crystal  space group  system  functional  remark  result
NH2 adsorbed on Ir(100)  -  lateral cell area: 1.19 nm²  RPBE//rev-vdW-DF2  -  mean formation energy per adsorbate (0.8 per nm², against NH3(g) and H2(g)) -0.54 eV; mean formation energy per adsorbate (3.4 per nm², against NH3(g) and H2(g)) -0.48 eV; mean formation energy per adsorbate (5.0 per nm², against NH3(g) and H2(g)) -0.38 eV; mean formation energy per adsorbate (6.7 per nm², against NH3(g) and H2(g)) -0.31 eV; mean formation energy per adsorbate (7.6 per nm², against NH3(g) and H2(g)) -0.17 eV; mean formation energy per adsorbate (8.4 per nm², against NH3(g) and H2(g)) -0.06 eV
wurtzite AlN(0001) capacitor with shorted RuAl(110) electrodes  -  8 cation planes thick, CsCl-type RuAl strained to fit the film, abrupt single-domain model, polarized from bottom to top, with one N vacancy in the outermost layer at the bottom interface, one per 83 Å², neutral cell, planes counted from the interface that the polarization points away from  r2SCAN+rVV10  not checked against measurements; the electrode is strained by up to 6.2%; an electrode reconstructed  mean cation Bader charge in cation plane 1 2.32 e; mean cation Bader charge in cation plane 2 2.40 e; mean cation Bader charge in cation plane 3 2.40 e; mean cation Bader charge in cation plane 4 2.40 e; mean cation Bader charge in cation plane 5 2.40 e; mean cation Bader charge in cation plane 6 2.40 e
amorphous In-Ga oxide (In:Ga = 1:5)  -  Ga atom (neighbours O at 1.78, 1.85, 1.91 and 1.96 Å; nearest metal In at 3.10 Å; 1.64 Å from the defect) at an O vacancy (charge +2; the missing O was bonded to 3 Ga; nearest metals Ga at 1.6 Å, Ga at 2.4 Å, Ga at 3.1 Å, In at 3.3 Å and Ga at 3.6 Å)  r2SCAN ΔSCF  not checked against measurements; a learned potential made the glass; includes a lasting rearrangement of the glass; without the cell's charged background, about 0.2 eV higher per unit of positive charge  core-level Ga 2p binding-energy shift (relative to its element's mean in the defect-free film) 0.16 eV
ordered Hf0.5Zr0.5O2  Pc  H_i-Ga_Hf associate, polar orthorhombic phase, Hf and Zr in alternate (001) planes, charge +1, spin 1/2, about C1 symmetry, nucleus: Hf with 7 O at 2.02 to 2.23 Å, 2.02 Å from the atom with the most spin  r2SCAN on HSE06 geometries  a lower, rearranged state exists; the isotropic part lacks core polarization  isotropic ¹⁷⁷Hf hyperfine coupling a -24.2 MHz; axial ¹⁷⁷Hf hyperfine coupling b (A∥ = a + 2b) 0.56 MHz
clean m-HfO2(001)  -  surface Hf atom (bonded to 6 O; 0.9 Å below the adsorbate-free surface's top heavy atom) beside reacted BF3 (split into BF2 (on Hf and O) and F (on Hf)), θ = 0.95 nm⁻²  HSE06 ΔSCF on r2SCAN+rVV10 geometries  its lab check passed, but had no case like this; the surface is metastable, as it has a lower form; other products may be lower; less sure for a transition metal in a compound  core-level Hf 4f7/2 binding-energy shift (relative to the substrate's own line) 0.16 eV
quartz (SiO2)  P3221  Cu_i-Ga_Si associate, charge -1, spin 1/2, about C1 symmetry, nucleus: Cu with 2 O at 1.96 to 2.29 Å and 1 Si at 2.34 Å, part of the defect and with the most spin  DD-PBE0 on HSE06 geometries  this charge is never the stable one  net spin on the atom (in its Voronoi cell) 0.345 electrons
the reaction O2* → 2 O* on Ru(10-15) precovered with 2.2 tmm per nm²  -  1.35 nm² cell, tmm: trimethylenemethane  RPBE//rev-vdW-DF2  not checked against measurements; the layer rearranges into a lower form than its reference; an adsorbed state may be short-lived; it may split as it lands; the search may have missed a lower arrangement of the layer  reaction energy (each species adsorbed separately) -3.42 eV
amorphous In-Zn-O with In:Zn = 2:1  -  nearest metal to an H on metal at an O vacancy holding two H (charge +2)  LAK on r2SCAN geometries  such values missed their lab check, which had only other elements; a learned potential made the glass; some sites include a lasting rearrangement of the glass  size of the quadrupole coupling C_Q of ¹¹⁵In (mean over 6 sites where that is In) 234 MHz; size of the quadrupole coupling C_Q of ¹¹⁵In (lowest of 6 sites where that is In) 180 MHz; size of the quadrupole coupling C_Q of ¹¹⁵In (highest of 6 sites where that is In) 356 MHz; scatter (1σ) of the size of the quadrupole coupling C_Q of ¹¹⁵In (over 6 sites where that is In) 63 MHz
amorphous Ga-Zn oxide (Ga:Zn = 1:1)  -  O atom (bonded to 1 Ga and 2 Zn; 2.98 Å from the defect) at an O vacancy with one H 2.2 Å away (charge -1; as H on metal; the missing O was bonded to 1 Ga and 3 Zn; the metals nearest to the vacant site are Zn at 1.5 Å, Zn at 1.9 Å, Zn at 2.1 Å, Ga at 2.3 Å and Ga at 3.4 Å)  r2SCAN  such values missed their lab check; a learned potential made the glass; the structure isn't a minimum in HSE06; metals trap two of the electrons  quadrupole coupling C_Q of ¹⁷O 4.63 MHz; field-gradient asymmetry η 0.54
formation of SiF(GeH3)3 and H2O from HF and Si(OH)(GeH3)3 in aqueous solution  -  pure water as a continuum only, non-dissociated solutes at 1 mol/L  LC-ωPBE-D3(BJ)/SMD//B3LYP-D4  checked against only a few measurements; the continuum hydrates HF too weakly  Gibbs energy of reaction at 25 °C -30.2 kJ/mol
the reaction CH3Cl* → CH3* + Cl* on Al/Ru-terminated RuAl(110)  -  -  RPBE//rev-vdW-DF2  -  activation barrier from the adsorbed reactant 0.79 eV; energy of the transition state relative to the gas-phase reactant 0.69 eV
reaction Rh(CH2CHCHCH2)(Cp)* → Rh(Cp)* + CH2CHCHCH2* on Rh(111) precovered with 10.2 O per nm²  -  lateral cell area: 1.57 nm²  RPBE//rev-vdW-DF2  DFT didn't follow the whole path; the clean surface's value is doubtful; it binds differently on the clean surface; the top lies below the separated reactants or products  energy of the transition state less that on the clean surface, both relative to the gas 0.95 eV
hydroxylated α-Al2O3(0001), with 15.3 bridging OH per nm²  -  band of the O-H stretch of hydrogen-bonded OH bonded to two Al (the higher in wavenumber of 2 such; one mode per cell) at the reacting site after the step O-H* + (O)2MoF4* → (O)3MoF3* + HF (earlier: MoF6 binds at O-H and loses F as HF, then the grafted group loses F as HF to another O-H), 1.4 nm² cell  PBEsol  not checked against measurements; the product may have lower forms  infrared intensity (per cell, field normal to the surface) 0.0 km/mol
Hf0.5Zr0.5O2 in the antipolar orthorhombic Pbca structure with a non-compensated O vacancy content of 3.12% (per O site)  -  film constrained in plane to the (111) net of the polar phase, biaxially strained by 0%, own lowest-energy orientation, alloy modeled by one Hf16Zr16O62 SQS  HSE06 on r2SCAN+rVV10 geometries  not checked against measurements  highest filled level relative to the polar Pca21 film's (aligned at the anions) -0.02 eV; lowest empty level relative to the polar Pca21 film's (aligned at the anions) 0.04 eV
CoSi2  Fm-3m  migration of the Cd interstitial  r2SCAN  -  Bader charge of Cd (at the transition state) 0.05 e; magnetic moment of Cd (at the transition state) 0 μB; relaxation volume (at the transition state) 25.8 Å³; shortest Cd-Si distance (at the transition state) 2.40 Å; shortest Cd-Co distance (at the transition state) 2.53 Å
Si vacancy with added H near the interface of HfO2/SiO2 on Si(001)  -  depth 3.0 Å in the Si, upper (001) face against SiO2, interface 1  r2SCAN  one site in one model; not checked against measurements  binding energy (positive if bound) relative to interstitial H 6.5 Å into the Si (Fermi level at the CBM of Si) 2.15 eV
N-decorated regular Ge-Ge bond near the GeO2/Ge(001) interface  -  located in Ge, interface 1 at a distance of 1.1 Å  r2SCAN  one site in one model; the defect moves or rebonds away from this site; includes a wider rearrangement of the stack; not checked against measurements  passivation reaction energy (negative if exothermic) exchanging atoms with N2 molecules (Fermi level at mid-gap of Ge) 1.25 eV; passivation reaction energy (negative if exothermic) from NH3, releasing 3/2 H2 (Fermi level at mid-gap of Ge) 2.24 eV
sublimation 1/2 Ce2(OtBu)8(s) → CeC16H36O4(g)  -  2 formula units per primitive cell of the P21/c molecular crystal  rev-vdW-DF2  this method missed its lab check on differences between like compounds; this functional's sublimation energies depend on the pseudopotentials  static sublimation energy (no vibrations) 159.5 kJ/mol; sublimation enthalpy at 298 K 153.5 kJ/mol
InGaZnO4:Y (R3m, 11.1% substitution on the In site, [Y] = 1.4×10²¹ cm⁻³)  -  crystal with separate Ga and Zn layers, neutral dopants in a periodic supercell, undoped r2SCAN lattice parameters, without SOC  TASK on r2SCAN geometries  not checked against measurements  shift of the valence band edge on doping (aligned at the host's cores) -0.009 eV; spectral weight kept by the valence band edge 99 %; share of the valence band edge on Y 0.1 %; shift of the conduction band edge on doping (aligned at the host's cores) 0.140 eV; spectral weight kept by the conduction band edge 96 %; share of the conduction band edge on Y 0.8 %
Si(111), with one OH on each top Si atom  -  ordered monolayer of the aminosilane C14H16F17NSi (O-H* + R-SiMe2(NMe2) → O-SiMe2R* + HNMe2, R = 1H,1H,2H,2H-perfluorodecyl), Γ = 2.23 molecules nm⁻², 2/cell  rev-vdW-DF2  not checked against measurements  reaction energy per molecule (from the uncoated surface and the gas, negative if favourable) -1.42 eV; reaction energy per area (from the uncoated surface and the gas, negative if favourable) -3.2 eV/nm²
NiAl  Pm-3m  K_Al defect  PBEsol on r2SCAN geometries  not checked against measurements  solution energy (against bulk K and bulk Al) 5.99 eV
Zn_i in amorphous SnO2  -  charge q = +2, EF − E_VBM = Eg/2, mean of the per-cell minimum-energy sites  PBEsol on r2SCAN geometries  not checked against measurements; a learned potential made the glass  solution energy (against bulk Zn) -3.71 eV; solution energy (against a free Zn atom) -5.29 eV
reaction HCHO* → CH2* + O* on Mo(110) with 1.1 toluene per nm² preadsorbed  -  lateral cell area: 1.75 nm²  r2SCAN+rVV10//rev-vdW-DF2  the same calculation in rev-vdW-DF2 missed its lab check on clean surfaces' barriers; any barrier to entering the layer is left out  energy of the transition state relative to the gas-phase reactant -2.24 eV
cubic In2O3  -  Se_O defect, charge state +4, Se relaxed off-center, resembling an interstitial–vacancy pair  r2SCAN  -  distance from Se to O (the 2 nearest O among the neighbors of Se and of its starting site) 1.78 Å; stretching force constant between Se and O (the 2 nearest O among the neighbors of Se and of its starting site) 18.8 eV/Å²; distance from Se to In (the nearest In among the neighbors of Se and of its starting site) 2.66 Å; stretching force constant between Se and In (the nearest In among the neighbors of Se and of its starting site) 5.7 eV/Å²; distance from Se to In (the 2nd nearest In among the neighbors of Se and of its starting site) 3.04 Å; stretching force constant between Se and In (the 2nd nearest In among the neighbors of Se and of its starting site) 1.8 eV/Å²
H-passivated Ge(110) (one H per top Ge atom) in which 0.7 H/nm² have been swapped for Br  -  A = 1.36 nm² per surface cell  r2SCAN+rVV10  -  mean Bader charge before the modification (surface Ge bonded to 1 Br of the added atoms) 0.31 e; mean Bader charge after the modification (surface Ge bonded to 1 Br of the added atoms) 0.35 e; mean length of the intact back bonds to Ge before the modification (surface Ge bonded to 1 Br of the added atoms) 2.433 Å; mean length of the intact back bonds to Ge after the modification (surface Ge bonded to 1 Br of the added atoms) 2.435 Å
Hf_i in amorphous ZrB2  -  relaxed from the largest voids, site-averaged  r2SCAN  a learned potential made the glass  Bader charge of Hf (at the easiest hop's saddle) 1.11 e; Bader volume of Hf (at the easiest hop's saddle) 15.9 Å³; magnetic moment of Hf (at the easiest hop's saddle) 0 μB; distance from Hf to its nearest atom (at the easiest hop's saddle) 2.29 Å
gaseous NiF(dmap)  -  name: (1-dimethylamino-2-propoxo)fluoronickel  binary-encounter-Bethe (BEB) theory on G0W0 levels//ωB97X-D3(BJ)  not checked against measurements  total electron-impact ionization cross section at 70 eV 21.2 Å²; total electron-impact ionization cross section at 100 eV 21.7 Å²; total electron-impact ionization cross section at 200 eV 18.7 Å²; total electron-impact ionization cross section at 500 eV 11.9 Å²; total electron-impact ionization cross section at 1000 eV 7.43 Å²
reactant complex of the gas-phase abstraction Co(EtCp)2 + OH → Co(cyclo[C(CHCH3)CHCHCHCH])(EtCp) + H2O  -  triplet state  ωB97M-V//ωB97X-D3(BJ)  not checked against measurements  enthalpy at 298 K relative to the separated reactants -123.6 kJ/mol
hydroxylated monoclinic ZrO2(-111) surface (4.5 bridging OH/nm²)  -  C atom (bonded to 3 H and C) of intact adsorbed Si(nPr)Cl3, θ = 0.75 nm⁻²  r2SCAN on r2SCAN+rVV10 geometries  partly dissociated, with a bond stretched by over 18%; at best metastable, as a reacted form is lower; a bond of the surface opens  Bader charge of C (ground state) -0.01 e; Bader charge of C (with the core hole, counting its charge) -1.09 e; adsorbate's gain of Bader electrons with the core hole (which overstates the charge transfer) 0.12
single quintuple layer of Al2S2Se in the α-In2Se3 type with S-Al-Se-Al-S atomic sheets from the bottom  -  whole-cell coherent switching, frozen lattice  HSE06 on r2SCAN+rVV10 geometries  not checked against measurements; not at this method's own saddle  switching barrier 71.78 meV per 5-atom cell
amorphous In-Ga-O with In:Ga = 2:1  -  In atom (bonded to 5 O; 2.49 Å from the defect) at interstitial H (charge +1; as a hydroxyl; nearest metals In at 2.5 Å, In at 2.5 Å, In at 2.8 Å, In at 3.0 Å and In at 3.1 Å)  r2SCAN  such values missed their lab check, which had only other elements; a learned potential made the glass; the sign means little, as η is near 1  quadrupole coupling C_Q of ¹¹⁵In 106 MHz; field-gradient asymmetry η 0.98
polar orthorhombic (Pca21) HfO2 with Ba on 3.12% of the cation sites and Ta on 6.25% of the cation sites  -  stress-free, one quasi-random Hf29Ta2BaO64 cell, uniform polarization reversal with the polar and spacer layers swapping roles  r2SCAN  the same calculation in r2SCAN+rVV10 missed its lab check; real films switch at far lower fields  intrinsic coercive field from the path's steepest slope (forward) 10.8 MV/cm; intrinsic coercive field from the path's steepest slope (backward) 14.3 MV/cm